Simulation summary

With r²SCAN with semicore states, we obtain for a Ga atom (bonded to 4 O at 1.82 to 1.92 Å) in InGaZnO4 (amorphous) (quenched structure 5, no defects) (remark: such values missed their lab check; a learned potential made the glass) a quadrupole coupling C_Q of ⁷¹Ga of -21.3 MHz.